## elpasolite CuKCs2F6, S substitutional on F, 1 out of 24
HSE06 results
calculated energy gap between occupied and unoccupied states: 1.540 eV
total spin magnetic moment of the cell: 9 μB
maximum spin magnetic moment on a single atom: 1.211 μB

## CrMgF6 (#149), neutral F vacancy defect, supercell size: 24 atoms
HSE12s results
calculated energy gap between occupied and unoccupied states: 1.868 eV
total spin magnetic moment of the cell: 7 μB
maximum spin magnetic moment on a single atom: 2.497 μB

## CuPtPS2 (#36), neutral S vacancy defect (next to 2 Cu and 2 Pt), supercell size: 30 atoms
GAM results
calculated energy gap between occupied and unoccupied states: 0.000 eV

## SnHg2GeAs4 (#82)
HSE06 results
remark: doubtful: the k-points may have missed a band edge, or a crossing of bands
calculated energy gap between occupied and unoccupied states: 0.032 eV

## GaIn6As7 (#119), Pb substitutional on In (site 1 of 3), 1 out of 12
r2SCAN results
calculated energy gap between occupied and unoccupied states: 0.000 eV

## Al3Ga4InN8 (#156), neutral Al vacancy defect (site 1 of 3), supercell size: 48 atoms
PBE0 results
calculated energy gap between occupied and unoccupied states: 1.123 eV
total spin magnetic moment of the cell: 3 μB
maximum spin magnetic moment on a single atom: 0.509 μB

## Ca2OsInO6 (P21/c), neutral Ca vacancy, 40-atom cell
CAM-B3LYP results
remark: not the ground state
calculated energy gap between occupied and unoccupied states: 3.224 eV
total spin magnetic moment of the cell: 10 μB
maximum spin magnetic moment on a single atom: 1.661 μB

## KSbP2O8 (#148), N substitutional on O (4-fold site), 1 out of 32
HSE06 results
calculated energy gap between occupied and unoccupied states: 2.095 eV
total spin magnetic moment of the cell: 1 μB
maximum spin magnetic moment on a single atom: 0.562 μB

## SnHg3S4 (I-42m), Cu substituting for Sn, 1 in 4
vdW-DF2 results
calculated energy gap between occupied and unoccupied states: 0.000 eV

## HfGe3Si2N8 (#12), C substitutional on N (next to 1 Ge, 1 Hf and 2 Si), 1 out of 16
LDA results
remark: doubtful: the moment doesn't fit the electron count, so bands are partly filled on this k-mesh
calculated energy gap between occupied and unoccupied states: 0.000 eV

## antiperovskite Sr3SnO (Pm-3m), K substituting for Sr, 1 in 21
r²SCAN+SOC results
calculated energy gap between occupied and unoccupied states: 0.000 eV

## Al6In2As3Sb5 (#160), neutral As-on-Sb antisite (site 3 of 5), supercell size: 48 atoms
r2SCAN results
calculated energy gap between occupied and unoccupied states: 0.191 eV

## Bi2SrO4 (#166), Ge substitutional on Bi, 1 out of 8
HSE06+D3(BJ) results
calculated energy gap between occupied and unoccupied states: 0.000 eV

## GaIn2As2Sb (#1)
LDA results
calculated energy gap between occupied and unoccupied states: 0.000 eV

## In3PAsSb (P-4m2), Ge substituting for In (next to 2 As and 2 P), 1 in 12
AM05 results
calculated energy gap between occupied and unoccupied states: 0.000 eV

## chalcopyrite CuBSe2 (I-42d), Pd substituting for Cu, 25% Pd
DD-RSH-CAM results
calculated energy gap between occupied and unoccupied states: 1.104 eV
total spin magnetic moment of the cell: 1 μB
maximum spin magnetic moment on a single atom: 0.587 μB